| Formula | Symmetry | Method | Heat of formation [eV/atom] |
|---|---|---|---|
| K2PdSe10 | Pbam | LAK | -0.5 |